crystal	system	theory	remark	result
a free-standing (110) film of 6 cation layers cut from tetragonal (P42/nmc) HfO2	indexed on a 3.6 × 3.6 × 5.2 Å cell, with 2 × (O replaced by 2 F) on each face per 26 Å² cell	r2SCAN+rVV10	not checked against measurements; it may have no barrier to the lower form; only metastable	ECoN in cation layer 1 from the surface (mean of both sides) 6.9; ECoN in cation layer 2 from the surface (mean of both sides) 6.6; ECoN in cation layer 3 from the surface (mean of both sides) 6.8
the reaction CCHCH2CCCHCHC* → CCH2CHC* + CCHCHC* on Ru(0001)	-	rev-vdW-DF2	close to its periodic image, so may depend on the cell's size	d(C–C) at the saddle point for the bond being cleaved 1.90 angstrom; TS imaginary mode frequency with a frozen slab (absolute value) 536 cm⁻¹; net atomic Bader charges summed over the adsorbate in the transition state -1.66 e; ZPE correction to the forward barrier -0.09 eV
α-cristobalite SiO$_2$(101) at a single-silanol coverage of 4.9 groups/nm²	etch step (*O)TiF3 + HF(g) → *OH + TiF4(g) (HF breaking the last Ti-O back bond; once the site has reacted with 2 HF; Ti in place of the reacting Si atom; the site also has a dative bond to *OH), 1.63 nm² cell	r2SCAN+rVV10	-	r(O–H) (newly formed bond, product) 0.97 angstrom
otherwise H-passivated 4H-SiC(000-1)	reaction SiH4(g) → SiH3* + H* (dissociative adsorption) at two neighbouring top atoms (bare C and bare C), 0.98 nm² cell	rev-vdW-DF2//r2SCAN+rVV10	r2SCAN+rVV10 missed its lab check on barriers; a spin crossing wasn't calculated; its electronic state is in doubt	transition-state energy relative to the adsorbed state 0.05 eV; relative energy of the transition state (zero = separated reactants) -0.21 eV; backward reaction barrier 4.16 eV; effective energy barrier (largest climb from any state to any later state on the path) 0.05 eV
gas-phase reaction WOBr → WO + Br	-	RPBE//PBE0-D3(BJ)	not checked against measurements; spin-orbit coupling is treated only roughly; a ground state's spin is unsure	298 K enthalpy of reaction 367.0 kJ mol⁻¹
pristine Cu(111)	reaction Ru(EtCp)2 → C14H17Ru* + H* (by C-H scission; Ru(EtCp)2 = bis(ethylcyclopentadienyl)ruthenium) at a full inhibitor layer of acetic acid (bound by AcOH → C2H3O2* + ½ H2; 6.7 per nm²), less one molecule per cell,, 1.48 nm² cell, gas at 10 Pa	transition-state theory on rev-vdW-DF2//r2SCAN+rVV10	not checked against measurements; an unconfirmed saddle; the inhibitors move aside, over an unknown barrier; with estimated vibrations	Arrhenius activation energy of the reaction from the adsorbed state at 250 °C 1.68 eV; base-10 logarithm of the unimolecular rate constant from the adsorbed state in s⁻¹ at 250 °C -2.3; log10(k_−1/s⁻¹) for the reverse step at 250 °C 9.8; log10 of the reactive sticking coefficient at 250 °C -16.0
amorphous Si$_3$N$_4$ with 4.3×10¹⁴ cm⁻² NH$_2$ and 4.3×10¹⁴ cm⁻² NH	reaction [C2H2N3]* + Ru(EtCp)2 → EtCp* + [C2H2N3]Ru(EtCp) (Ru(EtCp)2 = bis(ethylcyclopentadienyl)ruthenium) at a full inhibitor layer of 1,2,4-triazole (bound by triazole + NH2* → C2H2N3* + NH3; 3.4 per nm²), 1.16 nm² cell, gas at 10 Pa	transition-state theory on optB88-vdW//r2SCAN+rVV10	not checked against measurements; from a constrained structure, not a true saddle; its edge-sharing tetrahedra may be unusually reactive; one patch of a glass that a learned potential made; the final products' energy is unknown; the slab has a lower form; with estimated vibrations	log10(r$_{net}$ / s⁻¹) per site at 150 °C, competing reactions neglected -45.1; log10(r$_{net}$ / s⁻¹) per site at 250 °C, competing reactions neglected -36.8; log10(r$_{net}$ / s⁻¹) per site at 350 °C, competing reactions neglected -31.1
aqueous reaction CH3C(O)OOH + H16OSi10 (SMILES O[Si]12[SiH2][SiH]3[SiH2][SiH]([SiH2][SiH]([SiH2]3)[SiH2]1)[SiH2]2) → CH3COOH + H16O2Si10 (SMILES O[Si]12O[SiH2][SiH]3[SiH2][SiH]([SiH2][SiH]([SiH2]3)[SiH2]1)[SiH2]2)	undissociated molecules at 1 mol/L in pure water, no explicit solvent	PBE0-D3(BJ)/SMD//B3LYP-D4	checked against only a few measurements	Gibbs free energy of reaction at 25 °C -473.6 kJ mol⁻¹
wurtzite gallium nitride	defect pair of Mg incorporated on the Ga sublattice and the N vacancy, charge 0, atom: Ga with 3 N at 1.95 Å, 1.9 Å from the defect	PBEsol ΔSCF on r2SCAN geometries	such values missed their lab check, which had only other elements	Ga 2p core-level shift relative to the perfect crystal 0.21 eV
gaseous TiF(NMe2)	name: (dimethylamido)fluorotitanium	B2GP-PLYP-D3(BJ)//ωB97X-D3(BJ)	not checked against measurements	vertical IE 6.67 eV; adiabatic IE 6.48 eV
silicon-I	defect pair of substitutional As and substitutional As, in its lowest form at each charge	r²SCAN	the pair may not be bound	(2+/+) double donor level above the valence band 0.23 eV; linear pressure coefficient of ε(+2/+1) − E$_{VBM}$ 2 meV/GPa; linear pressure coefficient of E$_{CBM}$ − ε(+2/+1) -20 meV/GPa
defect-free O site near the all-amorphous interface of SiO$_2$ on InGaZnO$_4$	4.3 Å into the amorphous InGaZnO4 from interface 2, total charge +1, reaction: O-H → H on another O, sought towards the channel's middle	HISS + transition-state theory with a kT/h prefactor	one path at one site in one model; not checked against measurements	lg(k$_f$/s⁻¹), ZPE-corrected, at 125 °C 9.3; lg(k$_f$/s⁻¹), ZPE-corrected, at 400 °C 11.0
the gas-phase dissociative ionization e⁻ + CF3NO → CF3N + O⁺ + 2 e⁻	parent molecule: trifluoronitrosomethane	CCSD(T)//ωB97X-D3(BJ)	-	0 K thermochemical limit for the reaction 18.51 eV
AlH$_3$Cl on Al-terminated RuAl(100)	-	rev-vdW-DF2	this method missed its lab check	formation energy w.r.t. Al(s) + HCl(g) + H$_2$(g) -3.37 eV
gas-phase ligand-exchange reaction NbF$_5$ + TiCl$_4$ → NbClF$_4$ + TiCl$_3$F	-	collision-limit rate theory on ωB97M-V//ωB97X-D3(BJ)	not checked against measurements; no saddle was found, and the real rate may be far lower; one step's saddle wasn't found in DFT	upper bound on log10(reaction probability per collision) at 100 °C (high-pressure limit) -0.1; upper bound on log10(reaction probability per collision) at 200 °C (high-pressure limit) -0.1; upper bound on log10(reaction probability per collision) at 300 °C (high-pressure limit) -0.1; upper bound on log10(reaction probability per collision) at 400 °C (high-pressure limit) -0.1
amorphous InGaZnO4	O atom (bonded to 2 In and 1 Zn; 2.64 Å from the defect) at interstitial H (charge +1; as a hydroxyl; nearest metals Zn at 2.2 Å, Ga at 2.4 Å, In at 2.7 Å, Ga at 2.8 Å and In at 2.9 Å)	LAK on r2SCAN geometries	such values missed their lab check; a learned potential made the glass	C_Q (e²qQ/h) of ¹⁷O 3.82 MHz